Calculations on Ba2SeTe (No. 59) with HSE06 hybrid DFT yield a volume of 40.1 Å^3/atom. With DFT-LDA, we obtain for BaSr3SnS5 (Cm) a volume of 26.5 Å^3/atom. Calculations on Zr6AlAs2 (No. 189) with DFT (PBEsol) yield a volume of 19.8 Å^3/atom. Calculations on Ga3BN2P2 (No. 156) with PET-OMat-S (machine-learned potential) yield a volume of 13.9 Å^3/atom.